Simulation summary

Crystal  Symmetry  Case  Theory  Result
HfSnSe4  P-3m1  -1% biaxial strain in the (0001) plane  optB88-vdW  computed smallest direct gap 0.959 eV
LaNiO2  P4/mmm  +0.8% uniaxial strain along [001]  PBEsol+SOC  density of states within about 0.2 eV of the Fermi level 0.322 states/eV per atom; largest spin moment on one atom 0.095 μB; largest orbital moment on one atom, in size 0.018 μB
Ba4SbAsBr2  I-4m2  -  LAK  mean electron mass 0.39 electron masses
TaCoGa2  Cmcm  -  DFT-PBEsol  density of states within about 0.2 eV of the Fermi level 0.497 states/eV per atom; shear modulus (Hill average) 68.34 GPa; Young's modulus (Hill average) 182.9 GPa; Poisson's ratio (Hill average) 0.338; longitudinal speed of sound in a polycrystal 4.961 km/s; transverse speed of sound in a polycrystal 2.454 km/s
Zr4TiMoN6  Amm2  -  DFT-PBEsol  volume 11 Å³ per atom
TaPd2Ni  I4/mmm  -  hybrid DFT (HSE06)  energy of formation -0.5 eV per atom
GeHgS2  P3m1  -  DFT-PBEsol  energy of formation -0.2 eV per atom
YRhH6  R-3m  -  TASK  mean electron mass 0.50 electron masses
ZrNbSi  P-62m  -  SevenNet-l3i5 (machine-learned potential)  lowest optical phonon at the zone centre (negative if imaginary) 101.1 cm⁻¹
Pd5CuP  P4/mmm  -  HSE12s  computed band gap 0.0 eV
Sr2Cu2BiSb  P-4m2  on the lattice of Ca2Cu2BiSb  SevenNet-0 (machine-learned potential)  elastic constant C44 8.86 GPa; Poisson's ratio (Hill average) 0.381; longitudinal speed of sound in a polycrystal 3.568 km/s; transverse speed of sound in a polycrystal 1.566 km/s; elastic Debye temperature 181.6 K
Sr2ZrO2Se2  I4/mmm  on the lattice of Sr2ZrO2S2  TASK  median energy of the optical transitions 7.765 eV